Calculated properties

HSE06 gives the potassium beryllium chloride KBeCl3 (R32) a formation energy of -1.8 eV per atom.
PBEsol, harmonic predicts that LiCa2Pt2 (Immm) has a lowest optical phonon at Γ (negative if imaginary) by PBEsol of 89 cm⁻¹, a highest phonon at Γ without the LO shift by PBEsol of 443 cm⁻¹, a lowest phonon among the waves that double the cell (negative if imaginary) by PBEsol of 49 cm⁻¹, a most imaginary phonon (negative, or 0 if there is none) by PBEsol of 0 cm⁻¹, a top of the phonon spectrum by PBEsol of 455 cm⁻¹ and a mean phonon frequency by PBEsol of 172 cm⁻¹.
HSE06 predicts that LuPb2SbO6 (C2/c) has a calculated least direct gap of 3.94 eV.
HSE06 gives PbF2 (Fm-3m) a calculated least direct gap of 5.85 eV. Experimentally, PbF2 (Fm-3m) has a band gap of 5.0 eV (cubic).
a learned potential, on a structure that the potential relaxed and DFT didn't gives RhAlSi (F-43m) a volume by a learned potential, on a structure that it relaxed and DFT didn't of 15.45 Å³ per atom, a formation energy by a learned potential, on a structure that it relaxed and DFT didn't of -0.596 eV per atom and an energy above rivals by a learned potential, on a structure that it relaxed and DFT didn't of 165 meV per atom.
r2SCAN predicts that rubidium metatitanate (P21/m) (remark: without LO-TO splitting) has a highest zone-center phonon of 809 cm⁻¹.
r2SCAN, averaged at 300 K gives ZrBa2PoO6 (R-3) a mean hole mass of 0.49 mₑ.
the Wannier-Mott model (on r2SCAN's masses and permittivity) predicts that rhombohedral cesium germanium chloride (remark: by the Wannier-Mott model) has a calculated binding energy of the exciton that the optical gap counts of 0.14 eV.